Computed values

Within harmonic transition-state theory on rev-vdW-DF2, the reaction cyclo[CH2CH2CH2CH2CH]* → cyclo[CH2CH2CH2CHCH]* + H* on Al/Ru-terminated RuAl(110) (remark: this method missed its lab check on barriers) is found to have a log10(k1/s⁻¹), forward step, T = 200 °C of 13.0, a log10(k1/s⁻¹), forward step, T = 300 °C of 13.1, a log10(k1/s⁻¹), forward step, T = 400 °C of 13.1 and a log10 kb (s⁻¹ per site, unit coverages) at 300 °C of 8.1. CH3CH2CH2CH(ads) → CH3CH2CH2C(ads) + H(ads) on the Ir(100) surface was studied in harmonic transition-state theory on optB88-vdW//rev-vdW-DF2 (remark: the same calculation in rev-vdW-DF2 missed its lab check on barriers), where its log10(k1/s⁻¹), forward step, T = 200 °C equals 11.4, its log10(k1/s⁻¹), forward step, T = 300 °C equals 11.6, its log10(k1/s⁻¹), forward step, T = 400 °C equals 11.8 and its log10 kb (s⁻¹ per site, unit coverages) at 300 °C equals 4.4. Within harmonic transition-state theory on r²SCAN+rVV10//rev-vdW-DF2, the reaction Ru(CH2CHCHCH2)(PhEt)* + O* → Ru(CH2CHCHCH2)* + cyclo[C(CH2CH3)CH(O)CHCHCHCH]* on Ru(10-15) precovered with 5.9 O per nm² (1.69 nm² cell, PhEt: ethylbenzene) (remark: the same calculation in rev-vdW-DF2 missed its lab check on clean surfaces' barriers; the layer rearranges into a higher form than its reference, and a lower one may exist; the search may have missed a lower arrangement of the layer; only an estimate, as no saddle converged; may be too fast, as any rise to the separated fragments isn't counted) is found to have a log10 of the forward reaction rate per site in s⁻¹ at unit coverages and 200 °C of -3.4, a log10 of the forward reaction rate per site in s⁻¹ at unit coverages and 300 °C of -0.5 and a log10 of the forward reaction rate per site in s⁻¹ at unit coverages and 400 °C of 1.5. Within harmonic transition-state theory on RPBE//rev-vdW-DF2, the reaction CH3CH2I* → C2H5* + I* on Rh(111) precovered with 3.0 CH2CHCH2 per nm² (1.01 nm² cell) (remark: the reactant is unbound in this method, so this means little) is found to have a log10(k1/s⁻¹), forward step, T = 200 °C of 3.5, a log10(k1/s⁻¹), forward step, T = 300 °C of 5.0 and a log10(k1/s⁻¹), forward step, T = 400 °C of 6.0. the reaction CH3N(CH3)CH2CHNCH2* → CH3N(CH3)CH2CHNCH* + H* on Al-terminated NiAl(100) was studied in harmonic transition-state theory on r²SCAN+rVV10//rev-vdW-DF2 (remark: the same calculation in rev-vdW-DF2 missed its lab check on barriers), where its log10(k1/s⁻¹), forward step, T = 200 °C equals 10.2, its log10(k1/s⁻¹), forward step, T = 300 °C equals 10.7, its log10(k1/s⁻¹), forward step, T = 400 °C equals 11.0 and its log10 kb (s⁻¹ per site, unit coverages) at 300 °C equals 8.7. the reaction SiI2N(C(CH3)(NCH(CH3)2))(CH(CH3)2)* → iPr-amd* + SiI2* on Ni/Si-terminated NiSi(010) (axes b < a < c) (iPr-amd: N,N'-diisopropylacetamidinate) was studied in harmonic transition-state theory on rev-vdW-DF2 (remark: this method missed its lab check on barriers), where its log10(k1/s⁻¹), forward step, T = 200 °C equals 6.6, its log10(k1/s⁻¹), forward step, T = 300 °C equals 7.7, its log10(k1/s⁻¹), forward step, T = 400 °C equals 8.5 and its log10 kb (s⁻¹ per site, unit coverages) at 300 °C equals -3.7. breakdown of Mo(CO)6 already adsorbed on molybdenum (321) into Mo(CO)5* and CO* was studied in harmonic transition-state theory on RPBE//rev-vdW-DF2, where its log10(k1/s⁻¹), forward step, T = 200 °C equals 12.5, its log10(k1/s⁻¹), forward step, T = 300 °C equals 12.5, its log10(k1/s⁻¹), forward step, T = 400 °C equals 12.5 and its log10 kb (s⁻¹ per site, unit coverages) at 300 °C equals 4.3. Within harmonic transition-state theory on r²SCAN+rVV10//rev-vdW-DF2, the reaction CoCp(CO)2* → Co(CO)2* + (Cp)* on Si-terminated CoSi2(111) precovered with 3.4 (Cp) per nm² (surface cell area 1.49 nm²) (remark: the same calculation in rev-vdW-DF2 missed its lab check on clean surfaces' barriers; the barrier may be far too high, as the path may not begin at the reactant's lowest pose; the layer rearranges into a higher form than its reference, and a lower one may exist; the search may have missed a lower arrangement of the layer; DFT didn't follow the whole path; may be too fast, as any rise to the separated fragments isn't counted) is found to have a log10(k1/s⁻¹), forward step, T = 200 °C of -9.9, a log10(k1/s⁻¹), forward step, T = 300 °C of -6.1, a log10(k1/s⁻¹), forward step, T = 400 °C of -3.4 and a base-10 logarithm of the reaction probability per incident gas molecule at 300 °C, if not blocked by the layer of -17.0.